Simulation summary

At the r2SCAN meta-GGA level, ScMo$_2$ in Fd$\bar{3}$m shows an imaginary part of the dielectric constant due to interband transitions at 3 eV of 19 and an imaginary part of the dielectric constant due to interband transitions at 5 eV of 11. At the r2SCAN+rVV10 level, La$_4$GeBiSe$_2$ in P2/m shows a La 5d projected DOS at the Fermi level (states/eV per La atom) of 0.43, a La 4f projected DOS at the Fermi level (states/eV per La atom) of 0.068, a Ge 4s projected DOS at the Fermi level (states/eV per Ge atom) of 0.001, a Ge 4p projected DOS at the Fermi level (states/eV per Ge atom) of 0.12, a Bi 6s projected DOS at the Fermi level (states/eV per Bi atom) of 0.001 and a Bi 6p projected DOS at the Fermi level (states/eV per Bi atom) of 0.083. At the r2SCAN meta-GGA level, Ti$_2$Rh$_2$Au in P4/mbm shows a bulk modulus K of 188 GPa. At the r2SCAN meta-GGA level, Zr$_3$Co$_6$Si$_2$ in Im$\bar{3}$m shows a μ_0M_s of 0.37 T and a spin polarisation P(E$_F$) of -21 %. At the r2SCAN+rVV10 level, CsNaMg$_2$Sb$_2$ in P4mm shows an EFG V$_{zz}$ (Cs) of -3.42 ×10²¹ V/m², a cesium electric field gradient (EFG) asymmetry parameter of 0.00, a Cs quadrupolar coupling magnitude of 0.284 MHz, a highest Cs NQR frequency of 0.061 MHz, an EFG V$_{zz}$ (Na) of 1.15 ×10²¹ V/m² and a sodium electric field gradient (EFG) asymmetry parameter of 0.00. At the r2SCAN meta-GGA level, Hf$_4$C$_3$S in R$\bar{3}$m shows a hyperbolic bandwidth of 0.04 eV and a mean interband ε″ (800–2500 nm) of 28. According to r2SCAN+rVV10, LiCaBi in Pnma has a computed logarithmic volume derivative of the minimum direct bandgap of 3.18 eV and a bulk modulus (K) of 34.2 GPa. According to r2SCAN meta-GGA, Nb$_3$Mn$_5$Co$_3$Al in P3m1 (remark: metallic, and in good metals electrons carry most of the heat) has a K/μ of 1.55, a longitudinal wave speed c$_L$ of 5.79 km/s, a transverse sound velocity of 3.41 km/s, a v$_m$ of 3.78 km/s, a characteristic Debye temperature Θ of 475 K and a glass limit of κ$_{lat}$ of 1.3 W/mK. According to r2SCAN meta-GGA, LaZr in Pbcm has a ρλ product along the least favorable axis of 20.6 ×10⁻¹⁶ Ω m². At the r2SCAN meta-GGA level, CeEuN$_2$ in R$\bar{3}$m shows a real relative permittivity (n² − k²) at 633 nm of 9.3 and an imaginary dielectric function ε$_2$(633 nm) of 6.0. According to HSE06 hybrid DFT, BeGeAs$_2$ in I$\bar{4}$2d has a computed E$_g$ (direct) of 1.71 eV, a computed E$_g$^SOC of 1.18 eV and a computed min. direct gap (incl. SOC) of 1.59 eV. At the r2SCAN+rVV10 level, Ca$_6$CuSb$_2$ in P$\bar{6}$2m shows a σ$_{abs}$/V for a small spherical nanoparticle in water at λ = 400–700 nm of 20 μm²/μm³ and a σ$_{abs}$/V for a small spherical nanoparticle in water at λ = 700–1350 nm of 8.6 μm²/μm³. At the r2SCAN+rVV10 level, Ba$_6$RhS$_2$Br$_3$ in C2/m shows a Ba–Rh nearest-neighbor distance of 2.98 Å, a Ba–S nearest-neighbor distance of 3.14 Å and a Ba–Br nearest-neighbor distance of 3.38 Å. At the HSE06 hybrid DFT level, CsNaAgH$_3$ in P2$_1$/m shows a computed E$_g$ (direct) of 3.05 eV and a computed E$_g$^SOC of 2.93 eV. At the r2SCAN+rVV10 shifted to the HSE06 gap level, CsSmHgTe$_3$ in Cmcm shows a static refractive index n(0) of 2.69, a high-frequency relative permittivity of 7.26, an optical constant n at 589 nm of 3.17, a Δn(λ → ∞) of 0.245, a birefringence (λ = 589 nm) of 0.386 and a direct absorption onset at α = 1 μm⁻¹ of 1.88 eV. According to r2SCAN shifted to the HSE06 gap, Er$_2$S$_3$ (erbium(III) sulfide) in P2$_1$/m has a static refractive index n(0) of 2.50, a high-frequency relative permittivity of 6.26, an optical constant n at 589 nm of 2.66, a Δn(λ → ∞) of 0.028, a birefringence (λ = 589 nm) of 0.037 and a direct absorption onset at α = 1 μm⁻¹ of 2.57 eV.